We ran PBE on PdPtSi₂ (Pmc2₁, orthorhombic) and found that its volume is 15 Å³ per atom.
We ran r²SCAN+SOC on ordered In₀.₂₅Al₀.₂₅Ga₀.₅As₀.₇₅Sb₀.₂₅ (Cm, monoclinic) (remark: doubtful: it includes the strain energy of another functional's geometry) and found that its energy of formation is -0.4 eV per atom.
We ran r²SCAN on the (001) surface plane of diamond cubic silicon (9.5 Å film, hydrogen-capped) and found that its ionization potential is 5.3 eV.
We ran r²SCAN on Sn₂AuPd (P3̄m1, trigonal) and found that its density of states within about 0.2 eV of the Fermi level is 0.338 states/eV per atom and its mean Fermi velocity is 9.995 10⁵ m/s.